With PBEsol on r2SCAN+rVV10 geometries, we obtain for a slab model of the orthorhombic Pca21 ZrO2 (111) surface (free-standing, 3 cation layers) (polar axis c, with 4 H2O taken up on each face per 46 Å² cell) (remark: not checked against measurements) an energy of the parent bulk crystal relative to the bulk monoclinic (P21/c) phase of 52.3 meV per cation.
With r2SCAN-D4//ωB97X-D3(BJ), we obtain for dissociative ionization of gas-phase PO2Br by electron impact to give POBr⁺ + O + 2e⁻ (remark: not checked against measurements) a thermochemical threshold at 0 K of 15.50 eV.
With ωB97X-D3(BJ), we obtain for gaseous As2H4⁻ (doublet, anion of: diarsane) a bond length between As and H of 1.524 angstrom and a R_As–As of 3.019 angstrom.
Calculations on Al impurity in hexagonal TaN (tantalum nitride) (space group P-6m2, no. 187) (rich limits set by the pure elements or spontaneous vacancies, ignoring other compounds) with RPBE on r2SCAN geometries (remark: the same calculation in r2SCAN missed its lab check; may not be converged with the cell's size; this route is in doubt) yield an equilibrium activation energy Q for diffusion via N vacancies in the Ta-rich limit, measured from its lowest-energy site of 9.61 eV and a N-rich equilibrium activation enthalpy of diffusion via V_N, with its most stable site as the zero of energy of 15.28 eV.
With r2SCAN, we obtain for oxygen impurity at the (11-23)[1-100] symmetric tilt boundary in hexagonal close-packed ruthenium (one solute atom per 0.83 nm²) (remark: not checked against measurements; the host has moments that may be an artifact) a surface segregation energy from an interstitial site in bulk Ru, solute at its most stable site on either fracture surface (negative if bound) of -4.28 eV.
With r2SCAN ΔSCF on r2SCAN+rVV10 geometries, we obtain for a Si atom (in Cl4Si2; bonded to 3 Cl and Si) of the adsorbed product of the step O-H* + O-Si(SiCl3)Cl2* → (O)2Si(SiCl3)Cl* + HCl (earlier: Si2Cl6 binds at O-H and loses Cl as HCl; SiCl3 = trichlorosilyl) on a-SiO2 functionalized with OH at 4.1 groups/nm² (coverage 0.69 per nm²) (remark: not checked against measurements; one small patch, and a learned potential made the glass; the surface is metastable, as it has a lower form; the product may have lower forms) a chemical shift ΔEb of the silicon 2p3/2 binding energy relative to silicon bonded to 3 chlorine atoms and to silicon in Si2Cl6 vapour of -0.76 eV, a Si 2p3/2 BE shift due to initial-state effects (ref. Si bound to 3 Cl and Si in Si2Cl6 vapour) of -0.22 eV and a final-state contribution to the Si 2p3/2 core-level shift relative to Si bonded to 3 Cl and Si in gas-phase Si2Cl6 of -0.54 eV.
Calculations on the reaction [C4H7O]* + MoF6 → F* + [C4H7O]MoF5* at a full inhibitor layer of butanal (bound by butanal → C4H7O* + ½ H2; 5.6 per nm²), less one molecule per cell, on bare TiN(100) (1.78 nm² cell, gas at 10 Pa) with transition-state theory on rev-vdW-DF2//r2SCAN+rVV10 (remark: not checked against measurements; a lower path may exist; from a constrained structure, not a true saddle; the product can fall back, so it assumes a further step that takes 1 s; the top may be a constrained point on the way into the layer; with estimated vibrations) yield a log10 of the net rate per site in s⁻¹ at 250 °C, ignoring competing reactions of -10.8, a log10 of the net rate per site in s⁻¹ at 400 °C, ignoring competing reactions of -8.4 and a log10 of the net rate per site in s⁻¹ at 550 °C, ignoring competing reactions of -6.9.
With DD-PBE0, we obtain for an interstitial H2O (molecular or as 2 OH) in low-density amorphous InGaZnO4 (ρ = 4.75 g/cm³) (at a site beside a void where it rests at charge 0 as two hydroxyls, with O bonded to Ga at 1.89 Å, Ga at 2.19 Å, and O bonded to Zn at 1.88 Å, In at 2.20 Å) (remark: a learned potential made the glass; not checked against measurements, and a related check on crystals missed; one site in one model; includes a lasting rearrangement of the glass) an energy of the hydroxyl pair with respect to the undissociated molecule of -0.34 eV.
With transition-state theory on rev-vdW-DF2//r2SCAN+rVV10, we obtain for the reaction O-H* + HfCpCl3 → O-Hf(C5H5)Cl2* + HCl (HfCpCl3 = trichloro(cyclopentadienyl)hafnium) on amorphous Al2O3 with 7.2 OH per nm² (1.11 nm² cell, gas at 10 Pa) (remark: not checked against measurements; one patch of a glass that a learned potential made; other bonds change too; the slab has a lower form; with estimated vibrations) an Arrhenius activation energy for desorption of the gaseous product at 250 °C of 0.45 eV and a 250 °C desorption rate constant of the gaseous product, as log10(k/s⁻¹) of 10.9.
Calculations on the elementary step TiBr4* + AlH2* → AlH2Br* + TiBr3* on the Al-terminated (110) surface of γ-TiAl with RPBE//rev-vdW-DF2 (remark: this method puts whole depositions too far uphill; a bond is so stretched that an adsorbate may be little more than its pieces; may include the slab's own magnetism) yield a reaction energy relative to isolated adsorbed species, without coadsorbate interactions of -0.27 eV.
Calculations on the reaction GeClBr2⁺(g) → GeBr2⁺(g) + Cl(g) with ωB97M-V//ωB97X-D3(BJ) (remark: not checked against measurements) yield a 0 K dissociation energy of 3.40 eV.
Calculations on the gas-phase reaction e + GaF3(CO) → CO⁺ + GaF3 + 2e with B2GP-PLYP-D3(BJ)//ωB97X-D3(BJ) (remark: not checked against measurements) yield a thermochemical threshold at 0 K of 14.56 eV.
Calculations on the gas-phase reaction Zn(NMe2)(OiPr) → Zn(NMe2) + OiPr with a collision-limit estimate on ωB97M-V//PBE0-D3(BJ) (remark: not checked against measurements) yield an upper limit of log10 k∞ (k∞ in s⁻¹) at 200 °C of -21.0, an upper limit of log10 k∞ (k∞ in s⁻¹) at 300 °C of -13.9 and an upper limit of log10 k∞ (k∞ in s⁻¹) at 400 °C of -8.9.
With RPBE at r2SCAN's lattice, we obtain for Ca on Ga's site next to interstitial H in beta-Ga2O3 (space group C2/m) (charge 0, at a 6-fold site of Ga, C1 symmetry, local vibrational mode: the 3rd highest of 3, a bend or wag of H across its bond to O) an ω_harm (80-site cell, 1 k-point) of 996 1/cm.
With r2SCAN, we obtain for Au on Hf's site in HfZrO4 (space group Pc) (an ordered alloy, in its lowest form at each charge) (remark: the supercell may bias an open shell's anisotropy; not checked against measurements) a biaxial strain coefficient of the formation energy, (001) plane, tensile strain positive, charge state q = 0 of 9 meV/% and a formation energy change per unit tensile strain under [100] uniaxial stress, defect charge 0 of -19 meV/%.
With r2SCAN, we obtain for an O atom (bonded to 3 In; 2.89 Å from the defect) at interstitial H (charge -1; as H on metal; nearest metals In at 1.8 Å, In at 1.9 Å, In at 2.8 Å, In at 2.9 Å and In at 3.5 Å) in amorphous In2O3 (remark: such values missed their lab check; a learned potential made the glass; usually not the lowest form at this charge; the sign means little, as η is near 1) a ¹⁷O C_Q of 4.09 MHz and an electric field gradient asymmetry parameter of 0.98.